crystal & symmetry & case & functional & remark & result \\
\hline
CdBiS2Cl & Pnma & (001) surface, 18.8 Å film & PBEsol & - & mean nearest-neighbour distance 2.575 angstrom; separation of the film's two opposite outermost atomic planes 17.33 angstrom; closest atom–atom distance 2.466 angstrom \\
trigonal ordered Sc$_{0.5}$Al$_{0.5}$N & P3m1 & - & PBE & - & a 3.338 angstrom; lattice parameter c 5.197 angstrom; calculated density 3.311 g/cc; mean nearest-neighbour distance 1.952 angstrom; closest atom–atom distance 1.893 angstrom \\
trigonal ordered Ga$_{0.5}$In$_{0.5}$As$_{0.125}$P$_{0.375}$Sb$_{0.5}$ & P3m1 & - & PBE & - & volume per atom 28.6 Å^3/atom \\
orthorhombic Si$_{4}$TaTi(010) surface & Amm2 & 5.3 Å film & PBE & - & average DOS within approximately ±0.2 eV of the Fermi level 0.627 states/eV per atom \\
tetragonal LaNO$_{4}$ & I4$_{1}$/amd & - & PBE & doubtful & directionally averaged hole effective mass (harmonic mean) 4.088 m_e \\
monoclinic S$_{3}$SeSnV & Cm & two-dimensional crystal, 2 layers & PBE+D3(BJ) & - & mean nearest-neighbour distance 2.424 angstrom; distance between the outermost atomic planes 8.762 angstrom; mean interlayer spacing ⟨d⟩ 5.651 angstrom \\
LiSc3 & Immm & - & PBEsol & - & calculated density 2.702 g/cc; mean nearest-neighbour distance 2.914 angstrom; a 3.410 angstrom; length of lattice vector b 4.975 angstrom; lattice parameter c 10.28 angstrom; average bond length from Sc to its 12 closest atoms 3.201 angstrom \\
NiCu2 & Immm & - & PBEsol & - & volume per atom 11.0 Å^3/atom \\